| crystal | case | method | remark | result |
|---|---|---|---|---|
| reaction CH2OH* → CH2* + OH* on Si-terminated MnP-type RhSi(011) (axes b < a < c) | - | harmonic transition-state theory on optB88-vdW//rev-vdW-DF2 | the same calculation in rev-vdW-DF2 missed its lab check on barriers | log10 of the forward rate constant in s⁻¹ (200 °C) 7.9; log10 of the forward rate constant in s⁻¹ (300 °C) 8.6; log10 of the forward rate constant in s⁻¹ (400 °C) 9.1; log10 of the backward rate constant in s⁻¹ (300 °C, per site at unit coverages) -1.9 |
| amorphous SiO2 with 4.1 OH per nm² | reaction [C4H10O2Si]H* + Hf(NMe2)4 → [C4H10O2Si]Hf(NMe2)3* + HNMe2 (Hf(NMe2)4 = tetrakis(dimethylamido)hafnium) at a full inhibitor layer of butyltrihydroxysilane (bound by Si(nBu)(OH)3 + H* → SiC4H11O2* + H2O; 2.8 per nm²), less one molecule per cell,, 1.45 nm² cell | HSE06-D3(BJ)//r²SCAN+rVV10 | not checked against measurements; from a constrained structure, not a true saddle; one patch of a glass that a learned potential made; the slab has a lower form | transition-state energy (relative to the separated reactants) -1.06 eV; activation barrier (from the adsorbed state) -0.03 eV |
| bond scission in a free AlCl3(AsH3) molecule to form AlCl3 and AsH3 | - | B2GP-PLYP-D3(BJ)//ωB97X-D3(BJ) | not checked against measurements | bond dissociation energy at 0 K 0.71 eV |
| one Y atom on free-standing pristine monolayer 1T-TiS2 | at the transition state for passing through | r²SCAN+rVV10 | - | distance from the sheet's mid-plane 0.02 Å; Bader charge of Y 1.80 e; Hirshfeld moment of Y 0.01 μB; net spin moment 1 μB; shortest Y-S distance 2.66 Å; shortest Y-Ti distance 2.74 Å |